FeRuP [P-62m], (10-10) surface / r2SCAN meta-GGA / surface energy 1.96 J/m2